Simulation summary

transition-state theory on r2SCAN+rVV10 predicts that the reaction [C4H9S]* + Si(OH)(OtBu)3 → OH* + [C4H9S]Si(OtBu)3 (Si(OH)(OtBu)3 = tris(tert-butoxy)(hydroxy)silane) at a full inhibitor layer of butanethiol (bound by BuSH → C4H9S* + ½ H2; 5.7 per nm²), less one molecule per cell, on clean ruthenium (0001) surface (1.57 nm² supercell, gas pressure 10 Pa) (remark: not checked against measurements; a surface atom is drawn up, over an unknown barrier; an inhibitor lifts off the surface, over an unknown barrier; from a constrained structure, not a true saddle; with estimated vibrations) has a log10 of the prefactor of the reaction from the adsorbed state in s⁻¹ at 250 °C of 13.5 and a log10 k<sub>fwd</sub> (k<sub>fwd</sub> in s⁻¹, adsorbed reactant) at 250 °C of -56.4.
transition-state theory on r2SCAN+rVV10 gives the reaction [C4H9O3P]H* + Hf(MeCp)2Me(OMe) → [C4H9O3P]Hf(MeCp)2(OMe)* + CH4 (Hf(MeCp)2Me(OMe) = methoxo(methyl)bis(methylcyclopentadienyl)hafnium) at a full inhibitor layer of butylphosphonic acid (bound by BuPO3H2 → PC4H10O3* + ½ H2; 5.4 per nm²) on bare Cu(111) (1.48 nm² cell, gas at 10 Pa) (remark: not checked against measurements; from a constrained structure, not a true saddle; with estimated vibrations) a log10 of the prefactor of the reaction from the adsorbed state in s⁻¹ at 250 °C of 11.6.
transition-state theory on r2SCAN+rVV10 gives the reaction Hf(NMe2)4 → HfC8H24N4(H)* (in which the surface's O-H bond parts, with what it took from the surface in brackets; Hf(NMe2)4 = tetrakis(dimethylamido)hafnium) at a full inhibitor layer of (3-aminopropyl)triethoxysilane (bound by APTES + H* → SiC7H18NO2* + C2H6O; 1.7 per nm²) on amorphous HfO<sub>2</sub> surface bearing 6.7 OH groups per nm² (1.19 nm² supercell, gas pressure 10 Pa) (remark: not checked against measurements; one patch of a glass that a learned potential made; with estimated vibrations) a log10 of the prefactor of the reaction from the adsorbed state in s⁻¹ at 250 °C of 9.9.
transition-state theory on r2SCAN+rVV10 gives the reaction LaCp3 → C15H14La* + H* (by C-H scission, on the surface's metal atoms; LaCp3 = tris(cyclopentadienyl)lanthanum) at a full inhibitor layer of butanethiol (bound by BuSH → C4H9S* + ½ H2; 5.6 per nm²) on bare TiN(100) (1.78 nm² cell, gas at 10 Pa) (remark: not checked against measurements; from a constrained structure, not a true saddle; other bonds change too; the inhibitors move aside, over an unknown barrier; the reference layer relaxed to a lower form; with estimated vibrations) a log10 of the prefactor of the reaction from the adsorbed state in s⁻¹ at 250 °C of 12.7 and a log10 k<sub>fwd</sub> (k<sub>fwd</sub> in s⁻¹, adsorbed reactant) at 250 °C of -50.6.
transition-state theory on r2SCAN+rVV10 gives the reaction MoF6 → MoF4* + F* + F* at a full inhibitor layer of 3-hexyne (bound by hexyne → C6H9* + ½ H2; 3.3 per nm²) on clean molybdenum (110) surface (1.54 nm² supercell, gas pressure 10 Pa) (remark: not checked against measurements; from a constrained structure, not a true saddle; the adsorbed precursor is ionized, so this holds only at about one per cell; the inhibitors move aside, over an unknown barrier; the top is only an upper limit; the top may be a constrained point on the way into the layer; with estimated vibrations) a log10 of the prefactor of the reaction from the adsorbed state in s⁻¹ at 400 °C of 12.3 and a log10 k<sub>fwd</sub> (k<sub>fwd</sub> in s⁻¹, adsorbed reactant) at 400 °C of 7.7.
transition-state theory on r2SCAN+rVV10 predicts that the reaction [C6H5N]H* + SiH3(NiPr2) → [C6H5N]SiH3* + HNiPr2 (SiH3(NiPr2) = (diisopropylamino)silane) at a full inhibitor layer of aniline (bound by aniline → C6H6N* + ½ H2; 2.7 per nm²) on clean tungsten (110) surface (1.48 nm² supercell, gas pressure 10 Pa) (remark: not checked against measurements; an unconfirmed saddle; other bonds change too; the true top may be higher; with estimated vibrations) has a log10 of the prefactor of the reaction from the adsorbed state in s⁻¹ at 250 °C of 13.1 and a log10 k<sub>fwd</sub> (k<sub>fwd</sub> in s⁻¹, adsorbed reactant) at 250 °C of 8.0.
transition-state theory on r2SCAN+rVV10 predicts that the reaction O-H* + Ru(EtCp)2 → O-Ru(EtCp)* + EtCpH (Ru(EtCp)2 = bis(ethylcyclopentadienyl)ruthenium) at a full inhibitor layer of aniline (bound by aniline + OH* → C6H6N* + H2O; 3.8 per nm²), less one molecule per cell, on disordered RuO2 layer on Ru(0001), with 3.8 OH per nm² (a model of ruthenium's native oxide) (1.57 nm² cell, gas at 10 Pa) (remark: not checked against measurements; its electronic state is in doubt; one patch of a glass that a learned potential made; with estimated vibrations) has a log10 of the prefactor of the reaction from the adsorbed state in s⁻¹ at 250 °C of 12.6 and a log10 k<sub>fwd</sub> (k<sub>fwd</sub> in s⁻¹, adsorbed reactant) at 250 °C of -9.4.
transition-state theory on r2SCAN+rVV10 gives the reaction SiHCl3 → SiHCl2* + Cl* (with one of the surface's OH pulled off it and onto the Si, so that the unit has no bond to the surface) on amorphous Al<sub>2</sub>O<sub>3</sub> surface bearing 7.2 OH groups per nm² (1.11 nm² supercell, gas pressure 10 Pa) (remark: this method missed its lab check on sticking probabilities; a higher saddle may lie on the way; includes a surface proton's move; one patch of a glass that a learned potential made; other bonds change too; the slab has a lower form; with estimated vibrations) a log10 of the prefactor of the reaction from the adsorbed state in s⁻¹ at 250 °C of 12.9.
transition-state theory on r2SCAN+rVV10 gives the reaction Ru(EtCp)2 → Ru(EtCp)* + EtCp* (Ru(EtCp)2 = bis(ethylcyclopentadienyl)ruthenium) at a full inhibitor layer of butanethiol (bound by BuSH + OH* → C4H9S* + H2O; 5.5 per nm²) on hydroxylated wurtzite ZnO(0001) (5.6 bridging OH/nm²) (1.44 nm² supercell, gas pressure 10 Pa) (remark: not checked against measurements; from a constrained structure, not a true saddle; the polar slab has an unscreened field; with estimated vibrations) a log10 of the prefactor of the reaction from the adsorbed state in s⁻¹ at 250 °C of 13.6 and a log10 k<sub>fwd</sub> (k<sub>fwd</sub> in s⁻¹, adsorbed reactant) at 250 °C of -81.9.
transition-state theory on r2SCAN+rVV10 predicts that the reaction O-[C4H12NSi]* + Hf(NMe2)4 → O-Hf(NMe2)3* + [C4H12NSi]NMe2 (Hf(NMe2)4 = tetrakis(dimethylamido)hafnium) at a full inhibitor layer of bis(dimethylamino)dimethylsilane (bound by SiMe2(NMe2)2 + H* → SiC4H12N* + C2H7N; 2.0 per nm²), less one molecule per cell, on amorphous MoO<sub>3</sub> with 4.1 OH/nm² (model of the native oxide on Mo) (1.46 nm² supercell, gas pressure 10 Pa) (remark: not checked against measurements; a structure isn't fully relaxed; from a constrained structure, not a true saddle; its electronic state is in doubt; may be too low, as electrons probably enter the slab's coarsely sampled conduction band; one patch of a glass that a learned potential made; with estimated vibrations) has a log10 of the prefactor of the reaction from the adsorbed state in s⁻¹ at 250 °C of 13.4 and a log10 k<sub>fwd</sub> (k<sub>fwd</sub> in s⁻¹, adsorbed reactant) at 250 °C of -6.5.
transition-state theory on r2SCAN+rVV10 gives the reaction CoCp(CO)2 → Co(CO)2* + C5H5* (CoCp(CO)2 = dicarbonyl(cyclopentadienyl)cobalt) at a full inhibitor layer of aniline (bound by aniline → C6H6N* + ½ H2; 2.0 per nm²), less one molecule per cell, on clean cobalt (0001) surface (1.47 nm² supercell, gas pressure 10 Pa) (remark: not checked against measurements; from a constrained structure, not a true saddle; other bonds change too; with estimated vibrations) a log10 of the prefactor of the reaction from the adsorbed state in s⁻¹ at 250 °C of 13.1 and a log10 k<sub>fwd</sub> (k<sub>fwd</sub> in s⁻¹, adsorbed reactant) at 250 °C of 0.6.
transition-state theory on r2SCAN+rVV10 gives the reaction O-[C6H11]* + MoCl5 → O-MoCl4* + [C6H11]Cl at a full inhibitor layer of 3-hexyne (bound by hexyne + H* → C6H11*; 2.7 per nm²), less one molecule per cell, on amorphous WO<sub>3</sub> with 4.1 OH/nm² (model of the native oxide on W) (1.46 nm² supercell, gas pressure 10 Pa) (remark: not checked against measurements; a higher saddle may lie on the way; from a constrained structure, not a true saddle; may be too low, as electrons probably enter the slab's coarsely sampled conduction band; one patch of a glass that a learned potential made; with estimated vibrations) a log10 of the prefactor of the reaction from the adsorbed state in s⁻¹ at 400 °C of 13.2 and a log10 k<sub>fwd</sub> (k<sub>fwd</sub> in s⁻¹, adsorbed reactant) at 400 °C of -10.5.
transition-state theory on r2SCAN+rVV10 gives the reaction MoO2Cl2 → MoO2Cl* + Cl* at a full inhibitor layer of butanethiol (bound by BuSH + OH* → C4H9S* + H2O; 5.8 per nm²), less one molecule per cell, on hydroxylated (0001) surface of hexagonal La<sub>2</sub>O<sub>3</sub> with 10.0 OH groups per nm² (1.20 nm² supercell, gas pressure 10 Pa) (remark: not checked against measurements; from a constrained structure, not a true saddle; the slab has a lower form; the surface has many forms, and lower ones may exist; the top may be a constrained point on the way into the layer; the top of the way in, as none of the reaction's own was located; with estimated vibrations) a log10 of the prefactor of the reaction from the adsorbed state in s⁻¹ at 400 °C of 12.2 and a log10 k<sub>fwd</sub> (k<sub>fwd</sub> in s⁻¹, adsorbed reactant) at 400 °C of 10.7.
transition-state theory on r2SCAN+rVV10 predicts that the reaction F* + Hf(MeCp)2Me(OMe) → OMe* + Hf(MeCp)2MeF (Hf(MeCp)2Me(OMe) = methoxo(methyl)bis(methylcyclopentadienyl)hafnium) on amorphous SiO<sub>2</sub> with 4.1 × 10¹⁴ F atoms/cm² (1.45 nm² supercell, gas pressure 10 Pa) (remark: this method missed its lab check on sticking probabilities; a higher saddle may lie on the way; an unconfirmed saddle; from a constrained structure, not a true saddle; one patch of a glass that a learned potential made; the adsorbed molecule has a nearly broken bond; the slab has a lower form) has a log10 of the prefactor of the reaction from the adsorbed state in s⁻¹ at 250 °C of 13.0 and a log10 k<sub>fwd</sub> (k<sub>fwd</sub> in s⁻¹, adsorbed reactant) at 250 °C of 6.5.